Crystal & Space group & Case & Functional & Remark & Result \\
\hline
Ag2NiGaF8 & Cmmm & - & HISS & - & density of states within about 0.4 eV of the Fermi level 0.115 states/eV per atom; spin polarisation near the Fermi level 100 %; largest spin moment on one atom 1.781 μB \\
Nb3Ru5B2 & P4/mbm & neutral vacant Ru site (Vac_Ru) (4-fold site), 40-atom host supercell & optB88-vdW & - & density of states within about 0.4 eV of the Fermi level 0.351 states/eV per atom \\
MgTiFe4 & F-43m & - & DFT (r2SCAN) & doubtful & density of states within about 0.4 eV of the Fermi level 0.794 states/eV per atom; spin polarisation near the Fermi level -48.79 %; largest spin moment on one atom 2.521 μB \\
Sc4Hf3TaN8 & R-3m & Mo substituting for Hf, 1 in 6 & DFT (PBEsol) & - & density of states within about 0.4 eV of the Fermi level 0.272 states/eV per atom \\
Ni4Cu3Zn & I4/mmm & - & BEEF-vdW & - & density of states within about 0.4 eV of the Fermi level 1.300 states/eV per atom \\
Li2UN2 & P-3m1 & neutral Li-on-U antisite, 30-atom cell & BLYP & - & density of states within about 0.4 eV of the Fermi level 0.542 states/eV per atom; spin polarisation near the Fermi level 60.92 %; net spin moment of the cell 6.985 μB; largest spin moment on one atom 1.836 μB \\
Zr2Ta3Ir & P63/mmc & neutral Ta vacancy, 36-atom cell & hybrid DFT (HSE06) & - & density of states within about 0.4 eV of the Fermi level 0.559 states/eV per atom \\
IrPt3Si4 & Pm & Ag-on-Pt substitution (Ag_Pt) (site 3 of 3), with 8.33% silver & DFT (PBEsol) & - & density of states within about 0.4 eV of the Fermi level 0.229 states/eV per atom \\
Ti3MoGa2 & P4/mmm & Al-on-Ga substitution (Al_Ga), 1 out of 8 & DFT (LDA) & - & density of states within about 0.4 eV of the Fermi level 0.729 states/eV per atom \\
La2ScPt4Ga3 & P-4m2 & neutral C interstitial, 30-atom cell & DFT (r2SCAN) & - & density of states within about 0.4 eV of the Fermi level 0.559 states/eV per atom \\
IrCu2Al9 & P4/mmm & neutral vacant Cu site (Vac_Cu), 48-atom host supercell & DFT (PBEsol) & - & density of states within about 0.4 eV of the Fermi level 0.339 states/eV per atom \\
TiAu2 & I4/mmm & - & DFT (r2SCAN) & - & density of states within about 0.4 eV of the Fermi level 0.498 states/eV per atom; spin polarisation near the Fermi level 42.45 %; largest spin moment on one atom 0.414 μB \\
CaAg2 & Imma & neutral vacant Ag site (Vac_Ag), 24-atom host supercell & TASK & - & density of states within about 0.4 eV of the Fermi level 0.362 states/eV per atom \\
TaW4N5 & P-6m2 & - & v2-sregTM & - & density of states within about 0.4 eV of the Fermi level 0.450 states/eV per atom \\
In2TeSe & R-3m & S substituting for Se, 1 in 7 & DFT (r2SCAN) & - & density of states within about 0.4 eV of the Fermi level 0.460 states/eV per atom \\
Zn2Al3 & P-3m1 & Ga-on-Al substitution (Ga_Al) (next to 6 Al and 6 Zn), 1 out of 21 & DFT (LDA) & - & density of states within about 0.4 eV of the Fermi level 0.346 states/eV per atom \\
La2Ag3GaAl4 & P-4m2 & - & DFT (PBEsol) & - & density of states within about 0.4 eV of the Fermi level 0.491 states/eV per atom \\
Ni3Au2CuSn6 & P-3m1 & - & r2SCAN+rVV10 & - & density of states within about 0.4 eV of the Fermi level 0.404 states/eV per atom \\
V6Ni7 & R-3m & - & DFT (r2SCAN) & - & density of states within about 0.4 eV of the Fermi level 1.005 states/eV per atom; spin polarisation near the Fermi level 12.56 %; largest spin moment on one atom 1.631 μB \\
Sn3Si4C3 & Cm & neutral vacant Sn site (Vac_Sn) (site 1 of 3), 30-atom host supercell & DFT (LDA) & doubtful: a label or description may not fit the structure that was computed & density of states within about 0.4 eV of the Fermi level 0.169 states/eV per atom \\
RhPtCu2 & P4/mmm & neutral vacant Rh site (Vac_Rh), 32-atom host supercell & DFT (r2SCAN) & - & density of states within about 0.4 eV of the Fermi level 1.266 states/eV per atom \\
Sr2IrGe & R3m & - & hybrid DFT (HSE06) & - & density of states within about 0.4 eV of the Fermi level 0.651 states/eV per atom \\
Mn2PtNi5 & Pbam & - & DFT (r2SCAN) & - & density of states within about 0.4 eV of the Fermi level 0.635 states/eV per atom; spin polarisation near the Fermi level -27.49 %; largest spin moment on one atom 3.713 μB \\
Mg14ZrAl & Amm2 & Pb-on-Mg substitution (Pb_Mg) (site 5 of 7), 1 out of 28 & hybrid DFT (HSE06) & - & density of states within about 0.4 eV of the Fermi level 0.402 states/eV per atom \\